1. antipolar orthorhombic HfO2: SCAN (remark: doubtful: it includes the strain energy of another functional's geometry) energy relative to the Pca21 phase -11.29 meV per atom